Calculated properties

DFT-PBEsol gives MnSc2S2Se2 in P1 an elastic Debye temperature of 169.9 K.